Simulation summary

Task: estimate the r2SCAN result for ScMg4Zr (Pmmm).
Answer: formation energy per atom 0.04 eV/atom

Q: What does r2SCAN give for V₆MoFe (Cmmm)?
A: The ΘCW is -622 K.

Task: estimate the r2SCAN+rVV10 result for FrVP₂S₇ (C2).
Answer: mean atoms-in-molecules (AIM) basin volume for Fr 41.2 Å³, mean atoms-in-molecules (AIM) basin volume for V 10.0 Å³, mean atoms-in-molecules (AIM) basin volume for P 10.2 Å³ and mean atoms-in-molecules (AIM) basin volume for S 29.4 Å³

Q: What does r2SCAN give for Mg₄Ir₇P₆ (Im3̄m)?
A: The volume per atom is 14.4 Å³/atom.